{"formula": "EuAg12Cd5Sn5SiTe12Se12", "sg": "C2, #5", "xc": "r2SCAN+rVV10", "mass density [g cm⁻³]": 5.91, "decomposition energy (negative if stable) [meV per atom]": 79, "atomization energy per atom [eV atom⁻¹]": 3.08}
{"formula": "Mn3Al", "sg": "I4/mmm, #139", "xc": "r2SCAN meta-GGA", "site magnetic moment (max.) [μB]": 3.61, "μ_0M [T]": 0.44, "Fermi-level spin polarization magnitude [%]": 79, "energy advantage of parallel spin alignment over the best alternative arrangement [meV per magnetic atom]": -146}